v2-sregTM predicts that Zr6GaAl in P-6m2, hexagonal has a N(E) within ~0.2 eV of E_F of 0.845 states/eV per atom.